Relaxed structures from a DFT study of interstitial O near the interface of amorphous HfO2 on amorphous Al2O3

They can include metastable forms and reference structures, such as a clean host or a free molecule. Learned potentials proposed many of the starting structures, and made any amorphous part.

A periodic cell (Al52Hf40O159, charge -2), relaxed in HSE06:
251
Lattice="11 0 0 0 11 0 0 0 23.3476" pbc="T T T"
O 0.755 4.575 0.123
Al 7.774 5.551 0.097
Hf 10.982 6.623 0.244
O 2.443 0.348 0.398
Hf 4.619 2.19 0.41
Hf 1.36 9.628 0.415
O 9.715 3.014 0.528
O 3.884 5.417 0.482
Hf 8.132 1.85 0.842
Hf 4.757 9.891 0.911
O 7.097 6.919 0.988
Hf 7.825 8.873 1.063
O 9.752 8.032 1.171
O 1.335 7.739 1.418
O 4.373 7.696 1.402
O 8.367 10.93 1.473
O 7.53 4.622 1.619
O 1.049 1.978 1.678
Hf 5.402 5.744 1.905
O 4.442 1.008 1.98
O 5.025 3.656 1.96
O 10.17 5.568 2.017
Hf 0.107 3.775 2.149
O 3.07 9.777 2.161
O 6.159 9.722 2.321
O 0.6 10.094 2.27
Hf 2.367 0.697 2.669
O 7.103 1.751 2.689
Hf 10.688 8.365 2.987
O 1.656 4.462 3.064
Hf 2.907 7.926 3.053
O 8.457 9.034 3.202
Hf 8.479 5.204 3.292
O 3.935 6.219 3.382
O 9.601 3.44 3.535
Hf 7.43 10.869 3.465
O 6.646 6.355 3.56
Hf 5.345 2.582 3.659
O 1.212 7.289 3.917
O 3.551 1.745 4.103
O 9.474 6.934 4.121
O 1.348 0.83 4.42
O 7.137 3.933 4.378
O 9.063 0.593 4.473
O 4.569 4.164 4.639
Hf 2.675 5.083 4.638
O 3.498 8.823 4.69
Hf 7.608 7.881 4.756
O 10.769 9.162 4.891
Hf 8.454 2.504 5.052
O 6.51 1.522 5.166
O 6.782 9.806 5.238
Hf 10.831 0.068 5.413
O 1.958 3.436 5.563
Hf 5.788 5.527 5.597
O 7.813 6.013 5.765
O 5.829 7.566 5.799
Hf 10.64 7.142 5.95
O 10.104 4.991 6.029
O 4.258 0.242 6.117
Hf 2.676 1.562 6.058
O 1.39 5.941 6.083
Hf 4.755 9.256 6.09
O 10.36 2.072 6.193
O 8.778 8.395 6.283
O 3.867 5.909 6.42
O 1.463 10.979 6.795
O 8.152 3.13 6.924
O 4.395 2.791 7.02
Hf 0.66 4.065 6.988
Hf 5.708 1.23 7.202
O 1.007 8.185 7.241
O 9.927 10.584 7.328
Hf 8.507 5.075 7.44
Hf 7.925 9.8 7.372
O 7.771 0.788 7.507
O 6.315 4.973 7.492
Hf 2.577 6.886 7.671
O 1.65 2.369 7.826
O 9.812 6.753 7.834
O 3.738 8.649 7.806
O 5.889 10.119 7.792
Hf 9.47 1.754 8.057
Hf 0.656 9.9 8.299
O 10.116 3.78 8.407
O 1.569 5.248 8.401
Hf 4.939 4.013 8.616
O 3.909 0.783 8.716
O 6.046 2.335 8.952
O 8.332 9.144 9.208
O 10.995 0.757 9.343
O 4.151 5.873 9.294
Hf 4.303 9.909 9.413
O 8.377 5.465 9.488
Hf 2.237 1.626 9.602
O 3.227 3.474 9.688
O 2.128 10.304 9.699
Hf 9.435 7.303 9.765
O 2.244 7.264 9.909
O 10.996 8.665 9.866
O 8.912 2.168 9.966
O 5.777 8.438 10.022
Hf 2.227 5.181 10.282
Hf 9.588 4.055 10.49
O 5.819 10.914 10.496
O 0.793 3.8 10.568
O 5.621 3.977 10.786
Hf 5.566 1.875 10.882
Hf 4.524 7.125 10.865
O 10.5 6.042 10.977
Hf 7.284 9.578 10.976
O 3.609 8.931 11.223
Hf 10.19 0.852 11.266
O 3.69 1.487 11.277
Hf 1.499 8.874 11.309
O 8.386 7.854 11.428
O 1.264 1.454 11.57
O 8.249 0.267 11.715
O 8.245 4.431 12.015
Al 6.525 4.76 12.026
O 3.21 5.938 12.019
O 6.145 6.5 11.997
O 10.144 2.706 12.087
O 10.976 10.109 12.08
Al 0.838 3.176 12.226
Al 2.708 1.225 12.743
O 6.441 2.071 12.693
Al 10.723 6.268 12.727
O 1.099 7.435 12.79
Al 7.499 7.336 12.932
O 6.886 9.095 12.944
O 0.592 4.768 13.11
O 2.097 10.497 13.224
Al 8.097 1.329 13.288
O 2.186 2.909 13.369
O 9.056 6.332 13.525
Al 2.725 6.62 13.628
O 4.196 0.696 13.707
O 9.8 0.747 13.653
O 6.579 4.647 13.816
Al 0.3 10.679 13.862
Al 8.359 4.558 13.95
O 3.483 8.219 14.004
Al 5.61 1.56 14.225
O 8.602 2.819 14.261
Al 3.532 10.042 14.272
O 7.01 0.47 14.49
O 4.355 5.925 14.493
Al 6.816 9.703 14.613
Al 1.463 4.09 14.68
O 6.739 7.348 14.721
O 0.799 1.209 14.917
Al 10.159 2.114 14.928
Al 4.867 7.593 15.022
Al 5.403 4.687 15.105
O 1.908 5.845 15.064
O 5.151 9.53 15.222
O 10.78 9.641 15.184
O 5.231 2.902 15.331
O 10.777 3.82 15.365
O 8.172 9.205 15.637
O 8.369 5.23 15.79
O 2.987 10.768 15.795
Al 8.16 7.333 15.906
Al 2.16 1.343 16.028
O 2.361 3.206 15.973
O 9.931 7.113 16.181
O 9.515 1.227 16.324
Al 10.17 5.206 16.434
Al 9.217 10.439 16.406
Al 0.005 8.49 16.481
O 4.345 7.445 16.693
Al 2.161 6.277 16.802
O 5.829 4.935 16.872
Al 4.342 10.345 16.985
O 5.198 0.839 17.081
Al 5.461 2.498 17.105
O 1.588 7.969 17.134
O 7.197 2.903 17.399
Al 7.611 4.732 17.383
O 0.623 5.588 17.364
O 7.371 7.193 17.527
Al 8.418 1.665 17.619
O 10.314 9.73 17.621
O 2.407 1.574 17.728
O 7.969 10.974 17.709
Al 2.482 3.409 17.77
O 3.125 5.227 17.849
Al 5.636 7.697 17.835
O 9.491 4.435 17.934
O 5.594 9.433 17.985
O 2.981 10.119 18.237
O 4.342 3.225 18.352
Al 4.831 5.04 18.407
Al 2.087 8.716 18.666
O 1.074 3.625 18.88
Al 6.911 10.197 18.896
Al 0.076 5.154 19.059
O 7.585 5.179 19.149
O 5.291 6.608 19.146
Al 2.586 0.588 19.245
O 9.108 2.103 19.151
Al 10.637 10.422 19.234
Al 8.023 7.046 19.38
O 0.775 0.709 19.518
O 9.763 6.818 19.51
Al 8.78 3.874 19.618
O 7.755 8.861 19.649
O 0.633 9.028 19.647
O 1.111 6.289 20.029
O 2.996 7.985 19.957
O 6.706 0.599 20.062
Al 0.889 2.408 20.15
O 2.655 2.135 20.201
O 5.314 4.445 20.232
Al 3.906 3.298 20.398
O 9.444 10.84 20.421
O 10.26 4.232 20.544
Al 10.993 7.6 20.469
Al 8.289 1.315 20.588
O 3.561 10.812 20.609
Al 2.682 6.39 20.832
O 5.579 9.531 20.843
O 7.849 3.068 20.926
Al 5.77 6.064 20.933
Al 5.212 0.378 21.135
O 2.942 4.62 21.14
O 7.222 7.031 21.063
Al 3.902 9.049 21.053
O 4.983 2.283 21.393
Al 7.072 8.76 21.467
O 4.384 6.959 21.63
Al 6.349 3.46 21.651
O 0.443 2.453 21.885
O 0.066 8.078 22.163
Al 9.559 10.595 22.174
O 8.502 1.002 22.358
Al 10.359 3.891 22.379
O 6.423 5.058 22.39
O 8.515 9.234 22.451
O 2.045 6.474 22.559
O 9.402 5.481 22.749
O 3.233 8.941 22.776
O 5.148 0.355 22.919
Al 2.521 4.638 22.927
O 0.123 10.932 22.878
Al 1.319 1.637 23.242
O 2.809 2.881 23.211
Al 3.603 7.129 23.243
O 6.208 8.979 23.157
O 6.552 2.638 23.287

A periodic cell (Al52Hf40O159, charge -1, net moment 1 μB), relaxed in HSE06:
251
Lattice="11 0 0 0 11 0 0 0 23.3476" pbc="T T T"
Al 7.707 5.604 0.019
O 0.761 4.593 0.128
Hf 10.937 6.633 0.232
O 2.462 0.437 0.396
Hf 4.718 2.193 0.43
O 3.864 5.505 0.53
Hf 1.378 9.721 0.49
O 9.729 3.011 0.572
Hf 8.189 1.797 0.804
O 6.926 7.037 0.84
Hf 4.706 9.917 0.993
Hf 7.867 8.958 1.104
O 9.677 8.014 1.203
O 1.274 7.809 1.411
O 4.318 7.774 1.454
O 8.423 10.914 1.466
O 7.449 4.875 1.639
O 1.124 2.076 1.708
O 5.044 3.672 1.946
Hf 5.362 5.771 1.948
O 4.466 1.009 1.992
O 10.133 5.583 2.032
Hf 0.089 3.829 2.191
O 3.044 9.851 2.219
O 6.191 9.769 2.295
O 0.562 10.166 2.308
O 7.11 1.761 2.628
Hf 2.397 0.791 2.729
Hf 10.667 8.423 3
O 1.635 4.528 3.1
Hf 2.872 7.963 3.091
O 8.451 9.082 3.23
Hf 8.473 5.263 3.349
O 3.901 6.26 3.404
Hf 7.423 10.922 3.524
O 9.594 3.485 3.562
O 6.634 6.446 3.557
Hf 5.392 2.625 3.671
O 1.17 7.344 3.931
O 3.585 1.805 4.121
O 9.469 6.978 4.13
O 7.128 3.94 4.358
O 9.091 0.63 4.454
O 1.379 0.872 4.457
O 4.593 4.214 4.625
Hf 2.685 5.096 4.671
O 3.504 8.832 4.715
Hf 7.605 7.917 4.779
O 10.754 9.196 4.914
O 6.553 1.506 5.112
Hf 8.483 2.532 5.068
O 6.768 9.83 5.235
Hf 10.85 0.097 5.436
O 1.972 3.45 5.582
Hf 5.789 5.559 5.63
O 7.826 5.999 5.722
O 5.854 7.591 5.862
O 10.114 5.009 6.031
Hf 10.657 7.172 5.958
O 4.281 0.262 6.111
Hf 2.703 1.589 6.107
O 1.399 5.965 6.092
Hf 4.756 9.274 6.122
O 10.364 2.092 6.201
O 8.771 8.406 6.31
O 3.873 5.929 6.438
O 1.477 10.996 6.813
O 8.147 3.15 6.928
O 4.429 2.81 7.013
Hf 0.666 4.083 7.002
Hf 5.722 1.236 7.223
O 1.016 8.204 7.25
O 9.937 10.603 7.339
Hf 8.522 5.094 7.446
Hf 7.939 9.809 7.41
O 7.782 0.802 7.488
O 6.333 5.005 7.508
Hf 2.58 6.906 7.698
O 1.66 2.387 7.836
O 9.821 6.767 7.838
O 3.74 8.67 7.827
O 5.901 10.136 7.806
Hf 9.476 1.764 8.071
Hf 0.667 9.915 8.323
O 10.118 3.789 8.408
O 1.572 5.261 8.411
Hf 4.962 4.025 8.637
O 3.911 0.796 8.704
O 6.059 2.334 8.96
O 8.354 9.159 9.232
O 4.162 5.878 9.302
O 0.004 0.772 9.35
Hf 4.306 9.925 9.437
O 8.394 5.471 9.493
Hf 2.235 1.64 9.623
O 3.25 3.478 9.688
O 2.138 10.321 9.717
Hf 9.456 7.305 9.781
O 2.26 7.268 9.917
O 0.015 8.665 9.874
O 8.917 2.169 9.972
O 5.783 8.445 10.024
Hf 2.238 5.179 10.292
Hf 9.599 4.054 10.498
O 5.83 10.92 10.5
O 0.822 3.767 10.558
O 5.634 3.975 10.784
Hf 5.566 1.875 10.892
Hf 4.532 7.132 10.873
O 10.523 6.027 10.979
Hf 7.287 9.572 10.995
O 3.62 8.939 11.234
Hf 10.191 0.85 11.281
O 3.69 1.477 11.282
Hf 1.511 8.878 11.333
O 8.401 7.849 11.438
O 1.268 1.435 11.587
O 8.249 0.264 11.72
O 8.25 4.419 12.012
Al 6.531 4.758 12.029
O 3.224 5.93 12.016
O 6.154 6.496 11.997
O 10.159 2.708 12.093
O 10.974 10.099 12.081
Al 0.857 3.165 12.229
O 6.435 2.049 12.702
Al 10.738 6.255 12.734
Al 2.711 1.2 12.754
O 1.108 7.428 12.796
Al 7.509 7.323 12.937
O 6.886 9.08 12.951
O 0.625 4.761 13.099
O 2.1 10.457 13.219
Al 8.092 1.307 13.297
O 2.203 2.89 13.373
O 9.068 6.312 13.526
O 9.808 0.732 13.643
Al 2.733 6.595 13.628
O 4.194 0.658 13.711
O 6.584 4.622 13.814
Al 8.365 4.533 13.943
Al 0.305 10.656 13.859
O 3.494 8.191 14.003
Al 5.606 1.526 14.228
O 8.603 2.795 14.26
Al 3.535 10.009 14.279
O 7.011 0.444 14.497
O 4.361 5.894 14.488
Al 6.816 9.677 14.625
Al 1.483 4.065 14.681
O 6.743 7.319 14.718
O 0.813 1.177 14.909
Al 10.171 2.093 14.913
Al 4.874 7.56 15.022
Al 5.401 4.649 15.097
O 1.923 5.819 15.064
O 5.154 9.495 15.241
O 10.775 9.615 15.179
O 5.223 2.866 15.329
O 10.787 3.794 15.339
O 8.183 9.169 15.628
O 8.38 5.194 15.783
O 2.98 10.73 15.805
Al 8.165 7.3 15.899
Al 2.157 1.308 16.043
O 2.364 3.168 15.982
O 9.938 7.078 16.18
O 9.536 1.191 16.304
Al 10.182 5.171 16.418
Al 9.253 10.4 16.371
Al 0.016 8.452 16.473
O 4.332 7.404 16.694
Al 2.187 6.246 16.8
O 5.834 4.891 16.863
Al 4.327 10.312 17.002
O 5.201 0.793 17.084
Al 5.457 2.453 17.099
O 1.592 7.932 17.138
Al 7.615 4.651 17.345
O 0.645 5.532 17.339
O 7.201 2.843 17.369
O 7.353 7.168 17.51
Al 8.431 1.617 17.588
O 10.339 9.705 17.608
O 2.407 1.542 17.749
O 7.985 10.926 17.679
Al 2.496 3.377 17.774
Al 5.622 7.662 17.833
O 9.515 4.361 17.913
O 3.139 5.191 17.855
O 5.569 9.396 18.02
O 2.962 10.097 18.257
O 4.35 3.182 18.354
Al 4.844 4.99 18.403
Al 2.072 8.687 18.671
O 1.097 3.582 18.896
Al 6.933 10.159 18.857
Al 0.086 5.093 19.02
O 9.113 2.051 19.128
O 7.58 5.106 19.099
O 5.295 6.57 19.152
Al 10.654 10.391 19.222
Al 2.594 0.569 19.273
Al 8.001 6.952 19.317
O 9.743 6.713 19.401
O 0.779 0.679 19.568
Al 8.794 3.821 19.589
O 7.718 8.78 19.626
O 0.608 8.971 19.648
O 6.704 0.54 20.05
O 1.112 6.244 19.987
O 2.99 7.979 19.97
Al 0.886 2.39 20.189
O 5.308 4.406 20.234
O 2.656 2.11 20.255
Al 3.897 3.28 20.444
Al 10.933 7.508 20.381
O 9.399 10.767 20.358
Al 8.284 1.276 20.549
O 10.273 4.148 20.55
O 3.612 10.793 20.615
Al 2.656 6.397 20.831
O 7.835 3.028 20.885
Al 5.725 6.041 20.933
O 5.598 9.488 20.963
O 7.246 6.931 21.054
Al 3.904 9.03 21.074
Al 5.251 0.337 21.165
O 2.954 4.638 21.172
O 4.991 2.251 21.443
Al 7.103 8.662 21.393
Al 6.358 3.443 21.628
O 4.376 6.983 21.646
O 0.494 2.44 21.955
O 10.808 7.867 22.061
Al 9.537 10.521 22.098
O 8.556 0.985 22.316
Al 10.357 3.876 22.402
O 6.351 5.031 22.387
O 8.405 9.257 22.456
O 2.032 6.532 22.56
O 9.352 5.425 22.766
O 3.231 8.988 22.805
O 0.081 10.687 22.803
O 5.274 0.297 22.97
Al 2.537 4.72 22.953
O 2.929 2.986 23.25
O 6.15 8.755 23.196
Al 1.509 1.856 23.3
O 6.626 2.659 23.288
Al 3.589 7.195 23.262

A periodic cell (Al104Hf80O317), relaxed in HSE06:
501
Lattice="11 11 0 -11 11 0 0 0 23.3476" pbc="T T T"
Al 3.328 7.235 0.028
Al -3.264 16.695 -0.002
Al 3.301 18.201 0.006
O 0.787 4.552 0.144
O 0.745 15.574 0.128
Hf -0.017 17.627 0.171
Hf 0.035 6.593 0.266
Hf 1.238 9.575 0.319
O -8.534 11.43 0.411
Hf -6.25 13.209 0.437
Hf 4.716 13.286 0.414
O -1.303 3.076 0.53
Hf -9.596 9.717 0.483
O 2.444 11.234 0.513
O -1.287 14.055 0.528
O 3.776 5.554 0.561
O 7.038 7.214 0.647
O -4.109 7.301 0.636
O 3.709 16.492 0.553
Hf 8.214 12.792 0.769
Hf -2.805 12.863 0.798
Hf -6.272 9.887 0.971
Hf 4.513 10.036 1.012
Hf 8.011 8.911 1.1
Hf -2.925 9.133 1.137
O 1.685 18.723 1.128
O 1.705 7.677 1.168
O -1.104 8.144 1.202
O -1.072 19.143 1.192
O -3.529 5.221 1.446
O -6.609 7.765 1.408
O 4.402 7.892 1.364
O 8.573 10.945 1.471
O -2.386 11.004 1.466
O -3.563 15.948 1.602
O 1.102 2.055 1.708
O 1.03 12.994 1.676
Hf -5.698 5.806 1.89
Hf 5.37 5.837 1.863
O 6.291 9.834 1.863
O -5.946 14.729 1.923
O 5.087 14.75 1.934
O -0.804 5.636 1.984
O -6.522 12.066 2.017
O 4.427 12.143 1.993
O -0.869 16.612 2.008
O -4.679 9.845 2.14
Hf 0.089 14.826 2.145
Hf 0.099 3.825 2.183
O -7.809 9.888 2.261
O 0.76 9.947 2.269
O 0.718 21.052 2.365
O 3.33 9.961 2.627
O -3.903 12.777 2.599
O 7.09 12.769 2.585
Hf -8.59 11.794 2.75
Hf 2.364 11.792 2.756
Hf 2.891 18.98 3.04
O 1.635 4.492 3.102
Hf 2.89 8.004 3.081
Hf -0.366 8.442 3.145
O 1.639 15.469 3.081
Hf -0.368 19.447 3.127
Hf -2.565 5.312 3.22
O -2.529 9.121 3.248
O 8.437 9.059 3.188
O 3.908 6.291 3.33
Hf -2.537 16.288 3.304
Hf 7.414 10.914 3.386
O 3.892 17.268 3.386
O -1.443 3.531 3.508
O -4.381 6.488 3.49
O -1.419 14.514 3.547
O -4.372 17.482 3.501
Hf -3.611 10.976 3.568
Hf -5.635 13.67 3.647
O 1.143 7.291 3.709
Hf 5.337 13.636 3.656
O 1.158 18.307 3.71
O -1.59 6.962 4.146
O -7.444 12.845 4.126
O 3.522 12.85 4.133
O -1.566 17.991 4.178
O -3.877 3.994 4.264
O -3.879 14.977 4.348
O -1.935 11.646 4.481
O 9.01 11.614 4.464
O -9.661 11.887 4.456
O 1.313 11.867 4.462
Hf 2.669 5.15 4.649
O -6.431 15.248 4.611
O 4.556 15.22 4.629
Hf 2.638 16.117 4.654
Hf -3.485 7.926 4.767
Hf 7.488 7.941 4.752
O -7.626 8.803 4.75
O 6.413 9.774 4.781
O 3.267 8.556 4.939
O -0.234 9.203 4.991
Hf 8.426 13.557 5.025
O -0.253 20.197 4.995
O -4.415 9.822 5.073
O -4.457 12.522 5.081
O 6.495 12.584 5.129
Hf -2.536 13.572 5.07
Hf -0.183 11.133 5.507
Hf 10.811 11.14 5.47
O 1.953 3.508 5.588
O 1.925 14.489 5.595
Hf -5.268 5.567 5.652
Hf -5.246 16.564 5.668
O -3.253 6.059 5.79
O -5.239 7.596 5.824
O -3.229 17.059 5.777
O 5.785 7.591 5.874
O 1.357 6.048 6.042
Hf 4.673 9.284 6.04
O 1.332 17.038 6.045
O -0.923 5.08 6.114
Hf -0.455 7.174 6.072
Hf -6.321 9.295 6.086
O -6.763 11.286 6.097
O 4.22 11.271 6.081
Hf -8.329 12.631 6.107
Hf 2.67 12.624 6.125
O -0.94 16.066 6.122
Hf -0.463 18.18 6.063
O -0.678 2.111 6.177
O -0.667 13.12 6.226
O -2.326 8.505 6.275
O -2.397 19.585 6.256
O 3.814 16.922 6.442
O 3.84 5.88 6.468
O -9.557 11.023 6.824
O -2.877 3.18 6.891
O 1.438 11.023 6.851
O -2.89 14.172 6.933
Hf 0.651 4.121 7.008
O -6.602 13.82 7.008
O 4.367 13.81 7.02
Hf 0.63 15.1 7.021
Hf -5.325 12.239 7.233
Hf 5.681 12.242 7.197
O 0.928 8.209 7.307
O 0.938 19.208 7.298
O -1.099 10.628 7.398
O 9.923 10.646 7.391
O -4.727 4.996 7.523
Hf -2.553 5.107 7.485
Hf -3.084 9.82 7.512
O -3.262 11.812 7.498
O 7.748 11.829 7.507
O -4.702 16.011 7.544
Hf -2.553 16.116 7.499
Hf 7.945 9.843 7.58
Hf 2.555 6.955 7.66
O 5.903 10.124 7.7
Hf 2.536 17.936 7.687
O 1.628 2.419 7.834
O -7.308 8.689 7.826
O 3.719 8.69 7.84
O -5.127 10.125 7.772
O 1.625 13.418 7.848
O -1.329 6.855 7.876
O -1.362 17.903 7.861
Hf -1.552 1.803 8.073
Hf -1.574 12.789 8.102
O -0.914 3.807 8.418
O 1.536 5.313 8.392
Hf 0.638 9.932 8.37
O -0.926 14.804 8.434
O 1.515 16.302 8.406
Hf 0.657 20.942 8.353
O -7.113 11.795 8.687
O 3.876 11.779 8.669
Hf -6.092 15.03 8.65
Hf 4.906 15.018 8.657
O 6.017 13.337 8.948
O -4.982 13.343 8.962
O 4.137 5.891 9.318
O -2.65 9.201 9.313
O 4.131 16.881 9.316
O 0.007 0.811 9.367
O 8.399 9.238 9.368
Hf -6.714 9.924 9.439
Hf 4.285 9.92 9.426
O -0.01 11.798 9.374
O -2.631 5.471 9.534
O -2.611 16.488 9.543
Hf 2.224 12.643 9.621
Hf -8.784 12.654 9.626
O 3.203 3.502 9.688
O -8.87 10.338 9.739
O 2.123 10.328 9.742
O 3.198 14.498 9.698
Hf -1.576 7.319 9.853
O 2.222 7.298 9.909
O -0.018 8.681 9.917
Hf -1.56 18.328 9.863
O 2.238 18.287 9.921
O 0.007 19.68 9.904
O -2.111 2.176 9.983
O -5.226 8.446 10.027
O 5.791 8.456 10.022
O -2.117 13.175 10.002
Hf 2.205 5.224 10.285
Hf 2.201 16.213 10.299
O 5.846 10.932 10.441
Hf -1.417 4.056 10.523
O -5.177 10.928 10.481
Hf -1.405 15.053 10.527
O 0.796 3.799 10.571
O 0.792 14.79 10.569
O -5.386 14.978 10.797
O 5.622 14.971 10.798
Hf -6.47 7.128 10.883
Hf 4.542 7.135 10.876
Hf -5.432 12.882 10.905
Hf 5.6 12.876 10.896
O -0.494 6.042 11.016
O -0.475 17.045 11.012
Hf -3.751 9.586 11.052
Hf 7.254 9.598 11.069
O -7.38 8.938 11.24
O 3.626 8.943 11.229
Hf -0.813 0.853 11.293
Hf 1.513 8.873 11.346
Hf -0.81 11.844 11.307
O -7.313 12.49 11.273
O 3.715 12.483 11.257
Hf 1.512 19.888 11.357
O -2.631 7.858 11.485
O -2.618 18.867 11.493
O 1.266 1.449 11.596
O 1.284 12.445 11.584
O -2.756 11.258 11.75
O 8.236 11.282 11.763
O -2.76 4.424 12.048
O 3.202 5.957 12.006
O -4.863 6.482 12.029
O 6.15 6.494 12.008
O -2.757 15.416 12.034
Al -4.479 15.754 12.041
O 3.211 16.936 12.023
O -0.844 2.708 12.107
Al -4.486 4.741 12.063
O -0.01 10.108 12.104
O -0.833 13.702 12.114
O -0.032 21.111 12.096
Al 0.859 3.181 12.237
Al 0.868 14.166 12.232
Al 2.736 12.203 12.736
O -4.561 13.041 12.714
O 6.461 13.077 12.715
Al -0.266 6.26 12.773
O 1.104 7.435 12.825
Al -8.287 12.204 12.754
Al -0.255 17.26 12.769
O 1.11 18.439 12.823
Al -3.517 7.315 12.975
O -4.158 9.073 12.992
O 6.84 9.084 12.995
Al -3.511 18.317 12.971
O 0.62 4.766 13.124
O 0.639 15.764 13.104
O -8.892 10.439 13.209
O 2.12 10.472 13.234
Al -2.907 12.3 13.321
Al 8.112 12.324 13.33
O 2.218 2.905 13.372
O 2.219 13.885 13.378
O -1.936 17.312 13.549
O -1.942 6.32 13.564
Al 2.73 6.603 13.633
Al 2.739 17.595 13.641
O -6.797 11.639 13.694
O 4.243 11.649 13.664
O -1.185 11.724 13.658
O 9.818 11.733 13.669
O -4.424 15.607 13.825
O -4.425 4.593 13.856
Al 0.325 10.661 13.876
Al -2.641 15.519 13.95
Al 0.321 21.658 13.867
Al -2.637 4.534 13.973
O -7.478 8.178 14.02
O 3.513 8.202 14.004
Al -5.396 12.512 14.231
Al 5.623 12.545 14.215
O -2.373 2.801 14.295
Al -7.456 9.998 14.278
Al 3.564 10.023 14.274
O -2.399 13.784 14.277
O 4.362 5.883 14.462
O -3.988 11.438 14.519
O 7.014 11.461 14.527
O 4.363 16.869 14.527
Al 1.51 4.065 14.694
O -4.25 7.296 14.748
O 6.737 7.299 14.727
Al -4.178 9.676 14.664
Al 6.819 9.695 14.662
Al 1.489 15.067 14.679
O 0.854 1.179 14.889
Al -0.788 2.101 14.915
O 0.822 12.179 14.923
Al -0.822 13.087 14.916
Al 4.874 7.54 15.017
O 1.945 5.816 15.081
Al -6.111 7.536 15.05
Al -5.622 15.626 15.092
Al 5.398 15.621 15.147
O 1.925 16.818 15.067
O -0.197 9.61 15.196
O -0.211 20.619 15.195
O -5.837 9.487 15.284
O 5.162 9.494 15.292
O -5.796 13.843 15.331
O -0.206 14.783 15.325
O -0.177 3.789 15.365
O 5.235 13.814 15.403
O -2.79 9.149 15.628
O 8.203 9.162 15.622
O -2.59 5.189 15.809
O -8.001 10.728 15.8
O 3.057 10.813 15.787
O -2.612 16.178 15.774
Al -2.795 7.273 15.896
Al -2.823 18.284 15.88
O 2.389 3.162 15.999
Al 2.166 12.339 16.045
O 2.374 14.189 15.99
Al -8.819 12.3 16.052
O -1.02 7.057 16.195
O -1.05 18.058 16.181
Al 9.305 10.399 16.342
O -1.441 12.168 16.305
O 9.62 12.195 16.316
Al -0.767 5.164 16.442
Al -1.701 10.374 16.363
Al -0.809 16.152 16.408
Al 0.054 8.433 16.481
Al 0.026 19.434 16.483
O 4.293 7.334 16.679
O -6.613 7.39 16.731
Al 2.256 6.24 16.816
Al 2.189 17.219 16.805
O -5.175 15.849 16.858
O 5.861 15.893 16.901
Al -6.645 10.284 16.991
Al 4.331 10.32 17.01
O 1.618 7.913 17.146
O -5.783 11.772 17.1
Al -5.54 13.432 17.099
O 1.603 18.901 17.13
Al 5.501 13.413 17.172
O 5.287 11.74 17.324
O -3.789 13.803 17.337
Al -3.386 15.597 17.299
O 0.669 16.466 17.321
Al -3.359 4.674 17.372
O 0.698 5.511 17.371
O 7.244 13.853 17.409
O -3.586 7.15 17.529
O -3.685 18.152 17.461
O -0.634 9.675 17.619
O 8.001 10.96 17.605
Al -2.555 12.589 17.577
Al 8.5 12.637 17.569
O -0.657 20.686 17.615
O -2.972 10.89 17.689
O 2.462 12.548 17.749
Al 2.507 3.366 17.791
Al 5.587 7.619 17.812
O -8.573 12.528 17.764
Al 2.522 14.385 17.777
O -1.442 4.373 17.947
O 3.172 5.158 17.892
Al -5.316 7.662 17.851
O -1.462 15.327 17.895
O 3.17 16.2 17.88
O 5.509 9.34 18.03
O -5.4 9.388 18.055
O -8.017 10.062 18.231
O 2.941 10.079 18.205
Al 4.886 4.96 18.434
O -6.617 14.149 18.405
O 4.37 14.184 18.387
Al 4.877 16.011 18.436
Al 2.098 8.664 18.676
Al 6.877 10.226 18.699
Al 2.109 19.648 18.66
O 1.133 3.554 18.95
Al -4.026 10.137 18.857
O 1.145 14.546 18.931
Al 0.1 16.035 18.998
O -3.428 16.084 19.028
O -1.845 2.014 19.137
O -3.367 5.117 19.139
Al 0.137 5.077 19.055
O -1.897 13.05 19.117
O -5.612 6.6 19.205
O 5.291 6.561 19.165
Al -0.308 10.382 19.213
Al -3.018 17.917 19.214
Al -0.313 21.352 19.229
Al -2.957 6.921 19.349
Al -8.355 11.515 19.27
Al 2.67 11.522 19.251
O -1.28 17.752 19.32
O 7.653 8.814 19.475
Al -2.17 3.794 19.593
O -1.235 6.793 19.566
O -10.179 11.628 19.587
O 0.843 11.641 19.561
Al -2.209 14.826 19.563
O 0.652 19.939 19.64
O -3.314 8.719 19.672
O 0.66 8.986 19.674
O 3.051 7.946 19.937
O 1.117 17.228 19.9
O 3.047 18.924 19.932
O 1.131 6.263 19.989
O 6.712 11.418 20.085
O -4.278 11.479 20.065
Al 0.956 2.322 20.206
Al 0.981 13.326 20.191
O 5.331 15.428 20.222
O -8.288 13.035 20.282
O 2.732 13.016 20.279
O -5.651 15.415 20.262
Al -0.07 18.473 20.323
O 9.408 10.698 20.357
O -1.563 10.789 20.35
Al -7.046 14.226 20.404
Al 3.95 14.235 20.387
Al 0.021 7.562 20.491
O 3.765 10.67 20.534
Al 8.291 12.23 20.529
Al -2.733 12.3 20.531
O -0.759 15.22 20.524
O -0.724 4.166 20.567
O -7.302 10.71 20.578
Al 2.709 6.349 20.781
O 7.833 13.996 20.849
Al 2.656 17.338 20.771
O -3.174 14.049 20.862
Al -5.32 6.062 20.983
Al 5.708 6.077 20.971
O -3.736 17.94 20.96
O 3.004 4.586 21.131
Al -7.037 8.933 21.094
Al 3.977 8.915 21.122
O 2.978 15.572 21.129
Al 7.227 8.676 21.176
O -5.343 9.438 21.182
Al -5.717 11.3 21.197
Al 5.287 11.296 21.236
O -3.684 6.874 21.252
Al -3.791 8.654 21.426
O -5.961 13.229 21.443
O 5.044 13.244 21.41
O 5.66 9.379 21.46
Al 6.378 14.442 21.616
Al -4.633 14.487 21.631
O -6.679 6.982 21.709
O 4.334 7.002 21.706
O 0.496 13.462 21.908
O 0.521 2.426 21.958
O -0.283 18.835 21.997
Al 9.523 10.486 22.099
Al -1.403 10.655 22.089
O 0.076 8.126 22.194
O -2.474 12.032 22.3
O 8.567 11.968 22.291
Al -0.609 3.889 22.383
O -4.724 5.024 22.404
O 1.966 6.418 22.437
Al -0.639 14.895 22.353
O -4.644 16.088 22.406
O 1.928 17.438 22.41
O -2.484 9.328 22.456
O 8.275 9.284 22.454
O -1.553 5.563 22.695
O -1.623 16.459 22.749
O -7.752 9.016 22.797
O 3.151 9.016 22.779
O 0.123 11 22.839
O 0.058 21.619 22.812
Al 2.561 4.691 22.907
Al 2.492 15.614 22.898
O -5.673 11.295 23.008
O 5.19 11.383 23.017
Al -3.285 5.813 23.069
O 2.854 13.855 23.229
Al 1.538 1.866 23.313
O 2.958 2.976 23.253
O -4.616 8.449 23.26
Al 1.374 12.622 23.278
O -4.365 13.716 23.286
O 6.656 13.679 23.275
